Computed values

compound	space group	system	method	remark	result
freestanding (112)-oriented tetragonal ZrO2 (P42/nmc) thin film with a thickness of 8 cation layers	-	top and bottom surfaces each with 2 H2O added per 37 Å², Miller indices of the 3.6 × 3.6 × 5.2 Å cell	r2SCAN+rVV10	not checked against measurements; it may have no barrier to the lower form; only metastable	average bond length in cation layer 1 from the surface (averaged over both surfaces) 2.112 Å; average bond length in cation layer 2 from the surface (averaged over both surfaces) 2.137 Å; average bond length in cation layer 3 from the surface (averaged over both surfaces) 2.159 Å; average bond length in cation layer 4 from the surface (averaged over both surfaces) 2.147 Å
near-interface O vacancy in Al2O3/GaN(0001)	-	1.1 Å inside the a-Al2O3 layer, measured from interface 2 with the N-face (000-1) of GaN, site bonded to 3 Al atoms	HSE06 hybrid DFT	one site in one model; the defect moves or rebonds away from this site	net magnetic moment (spin only) in charge state 0 0.00 μ_B; smallest Al-Al interatomic distance across the vacant site (charge state 0) 2.98 Å
S-doped Σ3 (112)[1-10] symmetric tilt grain boundary in bcc Mo	-	preferred segregation site, areal solute density 1/0.73 nm⁻²	r2SCAN meta-GGA	-	d_min(S-Mo) at the S solute 2.55 Å; Q_Bader(S solute) -1.08 e; volume of the Voronoi polyhedron around the S solute 15.3 Å^3
methylated amorphous SiO2 with 2.8 Si-CH3/nm² and 1.4 OH/nm² (model of SiOCH)	-	bis(diethylamino)silane adsorbed, slab cell with a surface area of 1.45 nm²	r2SCAN+rVV10	one patch of a glass that a learned potential made; the slab may have a lower form	difference in cell dipole moment, after minus before adsorption (positive if its positive end points outward) 0.19 e Å; zero-point vibrational energy correction to E_ads 0.06 eV; entropy of adsorption in the harmonic approximation at 250 °C and 1 bar -220 J/(mol K)
amorphous Al2O3 surface with an OH density of 7.2 nm⁻²	-	reaction [C3H4F3S]* + MoO2Cl2 → Cl* + [C3H4F3S]MoO2Cl at a full inhibitor layer of CF3C2H4SH (bound by CF3C2H4SH + OH* → C3H4SF3* + H2O; 2.7 per nm²), less one molecule per cell,, slab cell with a surface area of 1.11 nm²	HSE06-D3(BJ)//r2SCAN+rVV10	not checked against measurements; one patch of a glass that a learned potential made; other bonds change too; the slab has a lower form	ΔE_rxn (separated reactants → separated products) -0.13 eV
amorphous InGaZnO4 generated with a cooling rate of 270 K/ps	-	Zn atom (bonded to 4 O; 2.46 Å from the defect) at interstitial H (charge -1; as H on metal; nearest metals Ga at 1.6 Å, Zn at 2.3 Å, Zn at 2.5 Å, In at 3.1 Å and Ga at 3.1 Å)	r2SCAN meta-GGA	such values missed their lab check; a learned potential made the glass; usually not the lowest form at this charge	⁶⁷Zn NMR quadrupolar coupling parameter C_Q -25.8 MHz; quadrupole asymmetry parameter η 0.16
gas-phase ion-pair formation e⁻ + ZrMeCl2 → ZrCl2⁺ + CH3⁻ + e⁻	-	-	PBE0-D3(BJ)//ωB97X-D3(BJ)	not checked against measurements	thermodynamic energy threshold E_thr at 0 K 10.38 eV
half-Heusler LiInSn	F-43m	after r2SCAN structural relaxation	r2SCAN + spin-orbit coupling + Boltzmann transport with a constant relaxation time	the same calculation in r2SCAN missed its lab check on Hall coefficients for a constant mean free path; its Fermi surface is small, so slight doping could change this greatly	ordinary Hall coefficient R0 in the weak-field limit at 295 K (negative for electron-like carriers) -227 ×10⁻¹⁰ m³/C
an O vacancy with added N near the interface of amorphous Al2O3 on bixbyite In2O3(001)	-	5.2 Å into the amorphous Al2O3 from interface 1	HSE06 hybrid DFT	one site in one model; the passivant doesn't stay bonded at the defect; this method missed its lab check	one third of the trace of the 14N hyperfine tensor A, atom with the most spin, charge state +4 13.7 MHz
gas-phase reaction B(NMe2)2(OH) → B(NMe2)(OH) + NMe2	-	-	PBE0-D3(BJ)	-	r(B-N), leaving ligand, reactant geometry 1.432 Å; sum of Wiberg-Mayer bond orders to the leaving ligand 1.11; relaxed bond stiffness (inverse compliance) of the bond being cleaved 537 N/m; net Bader charge on the leaving group in the reactant -0.75 e; unrelaxed electronic dissociation energy 473 kJ mol⁻¹
OH-terminated amorphous HfO2 (6.7 OH nm⁻²)	-	C atom (in C5H9O2; bonded to 3 H and C; one of 3 alike) of reacted tBuCOOH (split into C5H9O2 (on Hf) and H (on O)), surface coverage 0.84 nm⁻²	r2SCAN ΔSCF on r2SCAN+rVV10 geometries	not checked against measurements; one small patch, and a learned potential made the glass; other products may be lower	core-level C 1s binding-energy shift (relative to C bonded to 3 H and C in gaseous tBuCOOH) -0.78 eV; initial-state part of the C 1s shift (relative to C bonded to 3 H and C in gaseous tBuCOOH) 0.05 eV; final-state (screening) part of the C 1s shift (relative to C bonded to 3 H and C in gaseous tBuCOOH) -0.83 eV
cleavage of the SiH-Si backbond by OH⁻ in water at a corner of the H-capped Si10 cage model of Si(111)	-	3 additional explicit water molecules, 1 M etchant, direct pathway without adduct formation	r2SCAN-D4/SMD//B3LYP-D4	this method missed its lab check; the change with temperature is unreliable	log10(k_Eyring/s⁻¹) per bond at 80 °C with 1 mol/L etchant 1.9